Calculated properties

## V4AlSnC2 [P-6m2]
DFT (PBEsol) results
volume: 12.4 Å³ per atom

## CaCo2SiP [Fmm2]
hybrid DFT (HSE06) results
volume: 13.9 Å³ per atom

## TaAu [Cmme]
PET-MAD-S 1.6 (machine-learned potential) results
remark: doubtful: it relaxed to a cell whose proportions differ from the given one's by over 8%
volume: 17.6 Å³ per atom

## MgBi2Te4 [R-3m]
rVV10 results
volume: 33.6 Å³ per atom

## Sc4Ru3Ir [Im-3m]
PET-OMAD-S (machine-learned potential) results
volume: 15.9 Å³ per atom

## BaLuIn2 [P4/mmm]
hybrid DFT (HSE06) results
volume: 31.2 Å³ per atom

## W2Nb [Cmmm]
hybrid DFT (HSE06) results
volume: 16.3 Å³ per atom

## MgCd2Zn5S8 [P3m1]
PET-OMat-S+D3(BJ) (machine-learned potential) results
volume: 21.2 Å³ per atom

## PbZnSeTe [R3m]
DFT (PBEsol) results
volume: 32.5 Å³ per atom

## ordered Zr0.75Hf0.25Zn [P4/mmm]
DFT (r2SCAN) results
volume: 18.2 Å³ per atom

## ordered In0.25Ga0.75P0.5As0.5 [P-4m2]
DFT (PBEsol) results
volume: 22.6 Å³ per atom

## NbS2Br2 [P-1]
r2SCAN+D3(BJ) results
volume: 24.4 Å³ per atom

## Ba2Nb2O7 [C2/m], under 8 GPa pressure
SevenNet-l3i5 (machine-learned potential) results
volume: 16.1 Å³ per atom

## PdNi2Ga [P4/mmm], biaxially strained by +0.8% in the (110) plane
hybrid DFT (HSE06) results
remark: doubtful: it relaxed to a cell whose proportions differ from the given one's by over 8%
volume: 13.1 Å³ per atom

## Sc3NiCu2 [Cmmm], biaxially strained by +1.5% in the (001) plane
hybrid DFT (HSE06) results
volume: 17.1 Å³ per atom

## IrPt2Pd [P4/mmm]
r2SCAN+rVV10 results
volume: 14.7 Å³ per atom

## ordered SbSeI0.25Cl0.75 [Cm]
MACE-MPA-0+D3(BJ) (machine-learned potential) results
volume: 29.8 Å³ per atom

## AgCd2InSe4 [I-42m]
DFT (r2SCAN) results
volume: 28.5 Å³ per atom

## InBPAs [Pmm2]
DFT (PBEsol) results
volume: 18.7 Å³ per atom

## Au2AgIn2Sn [P-4m2]
DFT (r2SCAN) results
volume: 23.1 Å³ per atom

## NbV2Al [I4/mmm]
HSE03 results
volume: 15.0 Å³ per atom

## YNi2Zn [R-3m]
TPSS results
volume: 16.1 Å³ per atom

## La2AuCu [P4/mmm]
r2SCAN+SOC results
volume: 25.5 Å³ per atom

## Rh4Ga3Ge [P4/mmm]
hybrid DFT (HSE06) results
volume: 13.6 Å³ per atom